First-principles data

Formula  Space group  Case  Functional  Remark  Result
CoAuF6  P-1  -  HSE  -  electronic dielectric constant 2.92; refractive index 1.71; birefringence magnitude 0.220; sub-gap reflectivity R 0.068; αe 9.70 Å³ per formula unit
LiPdGaF₆  P-31c  at T = 600 K  r²SCAN  -  phononic part of the thermal conductivity for heat flow along the crystallographic a axis 2.9 W m⁻¹ K⁻¹; κL,b 2.9 W m⁻¹ K⁻¹; κ_lat (c axis) 2.9 W m⁻¹ K⁻¹
ZnAl₄As₄Se  R3m  -  r²SCAN  signs depend on the cell's orientation  piezoelectric coefficient d15 1.0 pC/N; piezoelectric coefficient d22 0.5 pC/N; piezoelectric coefficient d31 0.4 pC/N; piezoelectric coefficient d33 -0.2 pC/N
CaP₇  P2₁/c  electrons in the conduction band  r2SCAN with spin–orbit coupling  The undoped crystal's own electrons and holes change the coefficient by 10 μV/K or more up to 10¹⁸ per cm³ at 900 K, and the second set's often at heavier doping and lower temperature too. Those values hang on the gap, and on giving electrons and holes the same relaxation time. r2SCAN usually makes a gap too narrow. HSE06 gives these bands a gap of 1.62 eV  thermoelectric power at 900 K and a carrier density of 1e+18 cm⁻³ -648 μV K⁻¹; thermoelectric power at 900 K and a carrier density of 1e+19 cm⁻³ -476 μV K⁻¹; thermoelectric power at 900 K and a carrier density of 1e+20 cm⁻³ -283 μV K⁻¹; thermoelectric power at 900 K and a carrier density of 1e+21 cm⁻³ -116 μV K⁻¹